r²SCAN predicts that Ca2Au3Ga2 (space group Cmcm, no. 63) has an energy of formation of -0.71 eV per atom.
r²SCAN gives Er3Ni6Al2 (space group Im-3m) a volume of 15.5 Å³ per atom.
r²SCAN+rVV10 shifted to the HSE06 gap predicts that ordered Sn0.125Ge0.875Te (space group R3m, no. 160) has a refractive index at 589 nm (across c) of 5.39 and a refractive index at 589 nm (along c) of 6.09.
r²SCAN+rVV10 predicts that NaH2AsO4·H2O (space group P2_1/m, no. 11) has an elastic constant (C44) of 12.8 GPa, an elastic constant (C55) of 21.5 GPa, an elastic constant (C66) of 16.7 GPa, an elastic constant (C15) of -0.8 GPa, an elastic constant (C25) of 7.4 GPa and an elastic constant (C35) of 6.0 GPa.